Computed values

PBEsol ΔSCF on r2SCAN+rVV10 geometries gives an O atom (in C2H4O2; bonded to C, and to Si of the surface) of reacted acetic acid (inserted into a surface Ge-Si bond) on (100) surface of Si0.5Ge0.5 with each dimer capped by OH at silicon and H at germanium, the groups alternating sides along the row (0.82 nm⁻² coverage) (remark: one random arrangement of the alloy; other products may be lower) an O 1s binding energy (referenced to the vacuum level of the adsorbate-free surface, calibrated to one measured line) of 536.33 eV. harmonic transition-state theory on r2SCAN+rVV10//rev-vdW-DF2 predicts that the bond scission of adsorbed CH2NHCHC that gives CHNHCHC* and H* on nickel (111) (remark: the same calculation in rev-vdW-DF2 missed its lab check on barriers) has a log10 kf(200 °C) in s⁻¹ of 9.6, a log10 kf(300 °C) in s⁻¹ of 10.2, a log10 kf(400 °C) in s⁻¹ of 10.7 and a 300 °C reverse rate constant per site at unit coverages, log10(k/s⁻¹) of 6.9. LDA gives perovskite-type CaHfO3 ((001)-oriented film under -2% biaxial strain, space group P21/m, pseudocubic setting with a ≤ b) (remark: not checked against measurements) a length of lattice vector a of 3.859 Å, a length of lattice vector b of 3.859 Å, a unit-cell edge length c of 3.995 Å, a volume per f.u. of 59.45 Å³, a mean octahedron–anion–octahedron bond angle of 143.9 ° and a max(abs(α − 90°), abs(β − 90°), abs(γ − 90°)) of 2.0 °. rev-vdW-DF2 gives the bond scission of adsorbed CH3CHC(O)CHCHCHC that gives CH3CHC(O)CCHCHC* and H* on iridium (111) (remark: this method missed its lab check) an activation barrier relative to the adsorbed reactant of 0.78 eV. transition-state theory on HSE06-D3(BJ)//r2SCAN+rVV10 predicts that the reaction O-H* + Mo(NtBu)2(NMe2)2 → O-Mo(NtBu)2(NMe2)* + HNMe2 (Mo(NtBu)2(NMe2)2 = bis(tert-butylimido)bis(dimethylamido)molybdenum) on amorphous WO3 with 4.1 OH per nm² (a model of tungsten's native oxide) (1.46 nm² cell, gas at 10 Pa) (remark: not checked against measurements; a structure isn't fully relaxed; an upper limit; one patch of a glass that a learned potential made; other bonds change too; the product isn't quite the equation's) has an Ea for desorption of the gaseous product (Arrhenius, 250 °C) of 1.17 eV and a log10 of the desorption rate constant of the gaseous product in s⁻¹ at 250 °C of 8.6. HSE06 on r2SCAN geometries gives an O vacancy (charge +1; the missing O was bonded to 2 In and 1 Ga; nearest metals Ga at 1.3 Å, In at 2.3 Å, In at 3.0 Å, Zn at 3.1 Å and Zn at 3.6 Å) in amorphous InGaZnO4 cooled from the melt at 270 K/ps (remark: not checked against measurements; a learned potential made the glass; it may ionize in a larger cell; this form is never the stable one in HSE06) a root-mean-square width of the entire electron spin resonance spectrum arising from indium, gallium and hydrogen hyperfine interactions of 131.2 mT, a root-mean-square width of the entire electron spin resonance spectrum arising from indium, gallium and hydrogen hyperfine interactions (neglecting the nucleus that broadens it most) of 50.8 mT and a spin-density participation ratio normalised to a cell of about 170 atoms of 0.028. LC-ωPBE-D3(BJ)/SMD//B3LYP-D4 gives hydrolytic cleavage of the silicon–oxygen bond of the SiO2 model compound Si(OH)3-OSiH3 by H2O in an aqueous medium (associative pathway in pure water, 3 extra explicit H2O) (remark: this method missed its lab check; the change with temperature is unreliable) a log10 of the pseudo-first-order Eyring rate constant per bond in s⁻¹ at 80 °C in pure water of -1.3 and a log10 of the pseudo-first-order Eyring rate constant per bond in s⁻¹ at 160 °C in pure water of -0.5. r²SCAN gives monoclinic HfO2, space group P21/c, doped with ytterbium (12.5% of cation sites) and containing 3.12% compensating oxygen vacancies (zero external stress, random alloy modelled by one Hf28Yb4O62 SQS) (remark: not checked against measurements) a ΔE relative to the polar Pca2_1 phase of -40.2 meV per formula unit. r²SCAN predicts that a Ga atom (neighbours O at 1.85, 1.85 and 1.92 Å; H at 1.54 Å; nearest metal Ga at 2.97 Å; 1.54 Å from the defect) at interstitial H (charge -1; as H on metal; nearest metals Ga at 1.5 Å, Ga at 2.7 Å, Ga at 2.9 Å, Ga at 3.1 Å and Ga at 3.4 Å) in Ga2O3 in the amorphous state (remark: not checked against measurements; a learned potential made the glass; usually not the lowest form at this charge; without the cell's charged background, about 0.2 eV higher per unit of positive charge; with the core hole its sign may differ) has a ΔEB(Ga 1s, initial state) with respect to the pristine-film Ga average of -0.31 eV and an initial-state contribution to the Ga 1s binding energy shift, referenced to the same atom with no defect present of -0.68 eV. r²SCAN predicts that S at the Σ13 (510)[001] symmetric tilt grain boundary in bcc Mo (substituting on the most open Mo site, one solute atom per 0.76 nm²) (remark: this method missed its lab check) has a segregation energy relative to a substitutional site in bulk Mo (negative = favorable segregation) of -0.47 eV. RPBE//rev-vdW-DF2 predicts that the reaction Zr(N(CH3)2)(Cp)* → Zr(Cp)* + N(CH3)2* on Si-terminated ZrSi2(021) (axes c < a < b) (remark: the top lies below the separated reactants or products) has an activation barrier relative to the adsorbed reactant of -0.03 eV. ωB97M-V//ωB97X-D3(BJ) predicts that the gas-phase unimolecular decomposition of the GeH2I cation to GeHI + H⁺ (remark: not checked against measurements) has a ΔE_diss(0 K) of 7.66 eV. HSE06-D3(BJ)//r2SCAN+rVV10 gives the reaction [C2H3O2]* + Hf(MeCp)2Me2 → Me* + [C2H3O2]Hf(MeCp)2Me (Hf(MeCp)2Me2 = dimethylbis(methylcyclopentadienyl)hafnium) at a full inhibitor layer of acetic acid (bound by AcOH + NH2* → C2H3O2* + NH3; 4.3 per nm²) on a-Si3N4 with 4.3 NH2/nm² and 4.3 NH/nm² (1.16 nm² periodic slab model) (remark: not checked against measurements; its edge-sharing tetrahedra may be unusually reactive; one patch of a glass that a learned potential made; the slab has a lower form) a reaction energy to the adsorbed products, relative to the separated reactants of -1.61 eV and an overall energy change of reaction from isolated reactants to isolated products of -0.65 eV. transition-state theory on r2SCAN+rVV10 gives the reaction C5H7O2* + H2O → Hacac + OH* at a full inhibitor layer of acetylacetone (enol) (bound by Hacac → C5H7O2* + ½ H2; 2.7 per nm²) on clean (110) facet of W (1.48 nm² supercell, gas pressure 10 Pa) (remark: this method missed its lab check on layers' densities and losses) a log10 of the desorption rate constant of the gaseous product in s⁻¹ at 250 °C of -1.8 and a log10 of the reactive sticking coefficient at 250 °C of -19.8. r2SCAN with HSE06 band edges gives Ru replacing Al in α-AlF3 in R-3c, No. 167 (μ_Ru = 0 eV and μ_Al = 0 eV, referenced to the elements) (remark: an unsure finite-size correction; not checked against measurements) a defect formation energy ΔHD,q (q = +2, EF = EV) of 2.92 eV and a defect formation energy ΔHD,q (q = -2, EF = EV) of 26.79 eV. r2SCAN+rVV10 gives planar-constrained hexagonal h-GaN with 33.3% of the cations replaced by In (lattice-matched in plane to wurtzite (0001), biaxially strained by 0%, one SQS supercell (Ga32In16N48)) an effective CN of Ga of 3.2, an average bond length lav of Ga of 1.861 Å, an effective CN of In of 3.5, an average bond length lav of In of 2.075 Å, an effective CN of N of 3.0 and an average bond length lav of N of 1.903 Å.